Q: What does r²SCAN give for LaRuSbO [P4/nmm, tetragonal]?
A: The calculated band gap in the presence of spin-orbit coupling is 0.00 eV.

Q: What does r²SCAN give for Nb3V8Pt [R3m]?
A: The calculated band gap in the presence of spin-orbit coupling is 0.00 eV.

Q: What does r²SCAN+rVV10 give for SrPtBi₂ [Cmcm, orthorhombic]?
A: The calculated band gap in the presence of spin-orbit coupling is 0.00 eV.

Q: What does r²SCAN give for Ca3IrGa2 [Pnma]?
A: The calculated band gap in the presence of spin-orbit coupling is 0.00 eV.